compound; symmetry; system; theory; remark; result
planar layered-hexagonal GaN, constrained flat; -; lattice-matched in plane to wurtzite (0001), biaxially strained by -2%; DFT-LDA; not checked against measurements; energy relative to the wurtzite film 710.8 meV per formula unit
gas-phase dissociative ionization e⁻ + Si(CH2SiMe3)(OMe)3 → Si(CH2SiMe3)(OMe)2 + OCH3⁺ (rearranged) + 2 e⁻; -; -; ωB97M-V//ωB97X-D3(BJ); not checked against measurements; thermochemical threshold energy at 0 K 12.44 eV
SiOₓ (amorphous, x = 1.75, cell formula Si40O70); -; one Ar atom, one amorphous cell, at its Si7O6 ring bottleneck, nearest atom 2.17 Å from the center in the gas-free matrix, minimum penetrant–matrix distance Ar–O 2.62 Å; rev-vdW-DF2 on r²SCAN+rVV10 geometries; "not checked against measurements; the glass is a bond-switching model"; "barrier to permeation (highest point of the easiest path through the glass, relative to the free gas) 1.62 eV; barrier to diffusion (highest point of the easiest path through the glass, relative to the lowest site) 1.87 eV"
TiN(001)/m-HfO2(010)/TiN(001) stack with 7.5 extra O atoms per nm²; -; "O atom (bonded to 1 Ti at 1.96 Å and 2 Hf at 2.14 to 2.17 Å; 2.8 Å from the defect's centre; 1.9 Å into the monoclinic HfO2(010) from the electrode's outer plane) at an N vacancy (in the electrode's outer plane) in a stack"; LAK ΔSCF on r²SCAN geometries; "atoms' shifts narrowly missed their lab check; one small model of the interface; includes a wider rearrangement of the stack; atoms move off their sites"; core-level O 1s binding-energy shift (relative to the same atom without the defect) 0.71 eV
AlCl3(ads) on IrAl(110) with Al/Ir termination; -; -; detailed balance with unit sticking on rev-vdW-DF2; this method missed its lab check on binding energies; "log10 of the desorption rate constant in s⁻¹ (200 °C) -4.7; log10 of the desorption rate constant in s⁻¹ (300 °C) -1.1; log10 of the desorption rate constant in s⁻¹ (400 °C) 1.5"
gas-phase dissociative electron attachment e⁻ + SeCl(OMe) → Se(OMe)⁻ + Cl; -; -; ωB97M-V//ωB97X-D3(BJ); not checked against measurements; thermochemical threshold energy at 0 K 0.83 eV
BPSG with an atomic ratio B:P:Si = 3:2:14 (modeled as Si28B6P4O75); -; reaction Si-O + HF → Si-F + H-O of one molecule with one Si-O bond, scission of a representative 1.61 Å bond, with 4 O around the attacked silicon and 2 Si subtending 137° at the leaving oxygen; r²SCAN on r²SCAN+rVV10 geometries; "not checked against measurements; the glass is a bond-switching model"; energy of the molecule beside the bond before it reacts (relative to the free gas and the empty glass) -0.15 eV
Si3N4 (amorphous, surface NH2: 4.3 nm⁻², surface NH: 4.3 nm⁻²); -; etch step (*N)2(*NH)SiF + HF(g) + H2O(g) → (*N)(*NH)SiF2 + *NH + H2O(g) (HF breaking the Si-N back bond (to *N), with H2O as the proton's relay), reacting Si: initial d(Si-F) = 1.61 Å, d(Si-N) = 1.70, 1.78, 1.82 Å, 1.78 Å bond broken, 1.16 nm² supercell; RPBE//r²SCAN+rVV10; "not checked against measurements; a better way to the gas may need less; its edge-sharing tetrahedra may be unusually reactive; one patch of a glass that a learned potential made; one site of one small amorphous model; the surface is metastable, as it has a lower form"; desorption energy of the gaseous product 0.23 eV
monoclinic IGZO (InGaZnO4); P2/m; S dopant on an O site (S_{O}), ordered-cation cell, O site, neighbours 1 Ga + 3 In, d_avg = 2.15 Å, M = 1 μB (q = +1), M = 0 μB (q = 0), metastable at q = +1; DD-r²SCAN; "one charge is never the lowest (negative U); such values missed their lab check"; "vertical emission energy if radiative (electron capture at charge +1) 1.98 eV; vertical photoionization energy (electron release from charge 0) 3.87 eV; vertical emission energy if radiative (hole capture at charge 0) 0.22 eV; vertical photoionization energy (hole release from charge +1) 2.11 eV"
solid SnBr4; -; molecular crystal, space group P21/c, 4 formula units per primitive cell; rev-vdW-DF2; this method missed its lab check on differences between like compounds; change in zero-point energy on sublimation -1.2 kJ/mol
oxygen vacancy near the interface of silicon (001) with Si4O5N2; -; a-Si4O5N2 side, 2.7 Å from interface 2, site with 2 Si nearest neighbors; HSE; "one site in one model; one charge is only metastable; a lower state of another sort isn't counted; this method missed its lab check"; "transition level above valence band of amorphous Si4O5N2 (+2/0) 1.81 eV; transition level below conduction band of amorphous Si4O5N2 (+2/0) 4.19 eV"
an extra O atom in amorphous Ti35Si22N43; -; in one cell, at the most stable site, with nearby atoms Ti 1.94, Ti 1.98, Ti 2.05, Ti 2.39 Å away; r²SCAN; a learned potential made the glass; "Bader charge of O -1.25 e; rough partial volume of O 2.9 Å³; change in the cell's magnetic moment on adding O -2.04 μB; largest displacement of a host atom (one of N) 0.30 Å"
tetragonal LuPd2Si2; I4/mmm; single-crystalline, (100) top surface, I ∥ [010], specularity parameter p = 0 at all surfaces; r²SCAN + a Boltzmann size-effect model; "not checked against measurements; its bulk resistivity comes from a calculation that missed its lab check"; "thin-film resistivity at 295 K (5 nm thick) 36.6 μΩ cm; thin-film resistivity at 295 K (10 nm thick) 29.2 μΩ cm; thin-film resistivity at 295 K (20 nm thick) 25.5 μΩ cm"
amorphous 2:1:1 indium-gallium-zinc oxide; -; O atom (bonded to 2 In and 1 Ga at 1.81 to 2.17 Å), melt-quench model no. 3, without defects; LAK on r²SCAN geometries; "such values missed their lab check; a learned potential made the glass"; quadrupole coupling C_Q of ¹⁷O 4.49 MHz
a free-standing (112) film of 16 cation layers cut from tetragonal (P42/nmc) ZrO2; -; indexed on a 3.6 × 3.6 × 5.2 Å cell, bare; r²SCAN+rVV10; not checked against measurements; "spacing between cation layers 7 and 8 (counted from the surface, mean of both faces) 1.823 Å; spacing between cation layers 8 and 9 (counted from the surface, mean of both faces) 1.819 Å"
short-circuited RuAl(110)/Hf0.5Zr0.5O2(001)/RuAl(110) capacitor with a ferroelectric Pca2_1 film; -; film thickness 8 cation planes, chemically ordered alloy, CsCl-structured RuAl strained in-plane to match the film, atomically sharp interfaces, single-domain state, P measured from cubic fluorite; spin-polarized r²SCAN+rVV10 on geometries relaxed without spin; the same calculation in HSE06 missed its lab check; "electron barrier (interface that the polarization points away from) 1.69 eV; electron barrier (interface that the polarization points toward) 1.57 eV; hole barrier (interface that the polarization points away from) 2.93 eV; hole barrier (interface that the polarization points toward) 3.05 eV"
SiH3(NiPr2) on Si(111) terminated by one H atom per surface Si atom; -; associative (non-dissociative) adsorption at 0.87 nm⁻²; r²SCAN+rVV10; -; "deformation energy of the surface 0.01 eV; deformation energy of the adsorbate 0.01 eV; interaction energy of the deformed adsorbate and surface -0.41 eV; nonlocal dispersion term of the adsorption energy -0.34 eV"
scission of surface-bound OCHNCHC(O)O into surface-bound CHNCHO and CO2 on Cu(111); -; -; r²SCAN+rVV10//rev-vdW-DF2; the same calculation in rev-vdW-DF2 missed its lab check; activation barrier from the adsorbed reactant 1.13 eV
the aqueous cleavage of the Si-H bond of Si(SiH3)(CH3)(OH)-H (a cluster model of silicon with carbon) by HF; -; 3 further explicit waters, etchant at 1 mol/L, associative path; PBE0-D3(BJ)/SMD//B3LYP-D4; "this method missed its lab check; in ωB97M-V/SMD it lies below a neighboring minimum, so is no barrier from that side"; Gibbs energy of the first transition state relative to the separated reactants (Si-F forms and 2 H transfers, 25 °C) 68.8 kJ/mol
pristine (111) facet of Ir; -; ordered monolayer of the phosphonic acid C12H27O3P (R-PO(OH)2 → RPO3H* + ½ H2, R = dodecyl), grafting density 5.24 molecules/nm², 1 per simulation cell; BEEF-vdW on rev-vdW-DF2 geometries; "this kind of calculation missed its lab check; such changes were mostly too negative"; change in work function on coating -2.60 eV
overlayer of CN on Al-terminated Al3Ta(110); -; 1.4 nm² surface supercell; RPBE//rev-vdW-DF2; "not checked against measurements; the surface itself rearranges; lies above a mixture of thinner and denser layers in rev-vdW-DF2"; mean formation energy per adsorbate (2.9 per nm², against CH4(g), NH3(g) and H2(g)) 2.66 eV
zincite (zinc(II) oxide); -; F dopant on an O site (F_{O}), q = +1, defect density 1×10²⁰ cm⁻³, without phonon-carrier scattering; HSE06 (partly with r²SCAN force constants) + T-matrix and Boltzmann transport; "the same calculation in r2SCAN missed its lab check on dopants that give free carriers; the defect's scattering is probably a little low"; "mean phonon-defect scattering rate (1.5 THz) 0.48 ns⁻¹; mean phonon-defect scattering rate (2 THz) 2.6 ns⁻¹; mean phonon-defect scattering rate (3 THz) 37 ns⁻¹; mean phonon-defect scattering rate (4 THz) 32 ns⁻¹"
the gas-phase dissociative electron attachment e⁻ + SiBr(NMe2)2 → SiBr(NMe2) + NMe2⁻; -; -; B2GP-PLYP-D3(BJ)//ωB97X-D3(BJ); not checked against measurements; thermochemical threshold energy at 0 K 1.53 eV
a free-standing (-111) film of 6 cation layers cut from monoclinic (P21/c) HfO2; -; bare, doped with 1 N for O and 1 F for O per 44 Å² cell, dopants in the outermost cation layer; one-shot HSE06 on r²SCAN+rVV10 orbitals and geometries; not checked against measurements; solution energy (taking up HF and NH3 and giving off H2O) 0.850 eV per N
Si32C16O48H32 model of organosilicate glass (SiCOH) in which one bridge in four is CH2; -; one Ar atom, closest guest–host pair Ar···H at 2.33 Å, in one cell's bottleneck centred 1.65 Å from the nearest atom of the glass without the guest; r²SCAN+rVV10; the glass is a bond-switching model; "length of the hop over the barrier 5.6 Å; largest net move of an atom of the glass in the hop over the barrier 0.3 Å; barrier of that single hop from its shallower side (at coarser settings) 0.27 eV; barrier of that single hop from its deeper side (at coarser settings) 0.55 eV"
amorphous 1:1:2 indium-gallium-zinc oxide; -; O atom (bonded to 1 In, 1 Ga and 1 Zn at 1.83 to 2.13 Å), melt-quench model no. 5, without defects; r²SCAN with semicore states; "such values missed their lab check; a learned potential made the glass"; quadrupole coupling C_Q of ¹⁷O 5.37 MHz
pristine platinum (111) surface; -; one impact of a neutral 6.8 eV Xe atom, incidence angle 45° from the surface normal, impact parameters 1.34 and 1.03 Å to two top-layer Pt atoms, slab at 0 K; r²SCAN molecular dynamics; "not checked against measurements; one trajectory, not a mean"; "kinetic energy of the reflected Xe 3.48 eV; share of its energy that the reflected Xe keeps 51.1 %; exit angle of the reflected Xe (from the normal) 51 degrees; scattering angle of the reflected Xe (from its incident direction) 85 degrees"
amorphous Al2O3 surface with F at an areal density of 7.2 atoms/nm²; -; "surface Al atom (bonded to F and 3 O, and to 2 F of the adsorbate; 3.4 Å below the adsorbate-free surface's top heavy atom) beside intact adsorbed WF6, adsorbed at a surface density of 0.90 × 10¹⁴ per cm²"; HSE06 ΔSCF on r²SCAN+rVV10 geometries; "its lab check passed, but had no case like this; one small patch, and a learned potential made the glass; the surface is metastable, as it has a lower form; a bond of the surface opens"; core-level Al 2p3/2 binding-energy shift (relative to the substrate's own line) 0.34 eV
Hf0.5Zr0.5O2 (polar orthorhombic Pca2₁) doped with Yb on 6.25% of the cation sublattice and charge-balanced by vacancies on 1.56% of O sites; -; stress-free, one Hf15Zr15Yb2O63 SQS, homogeneous ferroelectric reversal along the tetragonal-mediated path; r²SCAN; not checked against measurements; "switching barrier 46.2 meV per formula unit; energy of the reversed state relative to the start, with the dopants left in place 12.0 meV per formula unit; spontaneous polarization (half the charge switched along c) 47.7 μC/cm²"
clean (110) surface of tungsten; -; "Hf(NO3)4 adsorbed on a full inhibitor layer of acetic acid (bound by AcOH → C2H3O2* + ½ H2; 7.4 per nm²), 1.48 nm² surface unit cell"; r²SCAN+rVV10; "not checked against measurements; the adsorbed precursor is ionized, so this holds only at about one per cell"; molecular adsorption energy (negative if bound) -0.93 eV
reaction Ru(chd)(CO)* → Ru(CO)* + chd* on Ru(10-11); -; chd: 1,3-cyclohexadiene; optB88-vdW//rev-vdW-DF2; "the same calculation in rev-vdW-DF2 missed its lab check; close to its periodic image, so may depend on the cell's size; the barrier may be too low, as DFT didn't follow the whole path; DFT didn't follow the whole path"; activation barrier from the adsorbed reactant 1.26 eV
bare molybdenum (110) facet; -; etch step HF(g) → F (on 3 Mo) + H (on 3 Mo) (HF breaking its H-F bond), surface unit cell of 1.12 nm²; r²SCAN+rVV10; -; "Bader charge of the reacting F atom at the transition state -0.70 e; Bader charge of the reacting H atom at the transition state 0.22 e"